r²SCAN+rVV10 predicts that monoclinic C2H8Li2N8O8 (#15) has a shear modulus G of 14.8 GPa, an elastic modulus (E) of 39.0 GPa, a ν of 0.32, a mass density of 1.94 g/cm^3, a bulk modulus under hydrostatic loading of 31.1 GPa and an A_U of 4.6.

r²SCAN gives monoclinic PdCoZr2 (#12) a maximum spin moment within an atomic sphere of 0.89 Bohr magnetons.

r²SCAN gives tetragonal Zn3CoTi4 (#123) a volume per atom of 14.9 Å³/atom.

r²SCAN gives hexagonal AlGaPt2Ti2 (#187) a Ti 3d electron count per atom (filled states) of 2.8, an occupied Ti 3d band center relative to the Fermi level of -2.10 eV, a Pt 5d electron count per atom (filled states) of 8.9, an occupied Pt 5d band center relative to the Fermi level of -4.20 eV, a Ga 4s electron count per atom (filled states) of 1.2 and an occupied Ga 4s band center relative to the Fermi level of -7.53 eV.

r²SCAN gives tetragonal Mg2ScLa3 (#123) a main component V_zz of the EFG tensor at Sc of 1.54 ×10²¹ V/m², an electric field gradient asymmetry η at the scandium nucleus of 0.00, a magnitude of the Sc quadrupole coupling constant of 8.18 MHz, a highest-frequency Sc NQR line of 1.75 MHz, a main component V_zz of the EFG tensor at Mg of -0.29 ×10²¹ V/m² and an electric field gradient asymmetry η at the magnesium nucleus of 0.00.

r²SCAN+rVV10 gives rhombohedral RhLa7Br12 (#148) a site-projected magnetic moment of Rh of -0.05 Bohr magnetons.

r²SCAN gives rhombohedral CuNi3Si6 (#166) an interband imaginary permittivity ε″ at 0.5 eV of 16, an interband imaginary permittivity ε″ at 0.75 eV of 17, an interband imaginary permittivity ε″ at 1 eV of 16, an interband imaginary permittivity ε″ at 1.25 eV of 16, an interband imaginary permittivity ε″ at 1.5 eV of 20 and an interband imaginary permittivity ε″ at 2 eV of 18.

r²SCAN gives orthorhombic AlCu3 (#62) an interband imaginary permittivity ε″ at 0.5 eV of 108, an interband imaginary permittivity ε″ at 0.75 eV of 40, an interband imaginary permittivity ε″ at 1 eV of 21, an interband imaginary permittivity ε″ at 1.25 eV of 18, an interband imaginary permittivity ε″ at 1.5 eV of 14 and an interband imaginary permittivity ε″ at 2 eV of 6.6.

r²SCAN gives YbIrIn5 (P4/mmm) a ħω_p (intraband, unscreened) of 4.45 eV, a minimum unscreened plasma energy over polarizations of 4.09 eV, a lowest plasmon energy of 12.39 eV, a −ε_1/ε_2 at 633 nm of 0.25, a total solar absorptance of an opaque surface of 38 % and a T_vis of a 10 nm film of 21 %.

r²SCAN gives tetragonal Sn2Ni8CoS2 (#119) a volume per atom of 13.0 Å³/atom.

r²SCAN+rVV10 shifted to the HSE06 gap predicts that 3R-MoSe2 has a theoretical absorption onset relative to the band gap of 0.48 eV, a direct absorption edge (α = 10 μm⁻¹) of 1.91 eV, a coefficient of direct absorption for 589 nm light of 14 per μm and a photovoltaic efficiency limit of a 0.5 μm film from direct optical transitions of 17.3 %.

r²SCAN+rVV10 gives BaAs2Se4 (Cc) an elastic modulus c11 of 24.3 GPa, an elastic modulus c12 of 11.6 GPa, an elastic modulus c13 of 22.1 GPa, an elastic modulus c22 of 48.4 GPa, an elastic modulus c23 of 22.1 GPa and an elastic modulus c33 of 53.0 GPa.

r²SCAN+rVV10 gives orthorhombic Bi3Au5Ba2 (#72) a density of states at the Fermi energy of 0.31 per eV per atom.

r²SCAN gives monoclinic IrLaC2 (#9) an interband imaginary permittivity ε″ at 3 eV of 16 and an interband imaginary permittivity ε″ at 5 eV of 7.5.

r²SCAN+rVV10 predicts that monoclinic Sr2SiSe2S2 (#11) has a Si 3p electron count per atom (filled states) of 2.3, a Se 4p electron count per atom (filled states) of 5.0, a DOS-weighted average of E − E_VBM over occupied Se 4p states of -1.90 eV, a S 3p electron count per atom (filled states) of 5.1 and a DOS-weighted average of E − E_VBM over occupied S 3p states of -2.11 eV.

r²SCAN predicts that Sr2WN3 (P-1) has a main component V_zz of the EFG tensor at W of -23.3 ×10²¹ V/m² and an electric field gradient asymmetry η at the tungsten nucleus of 0.65.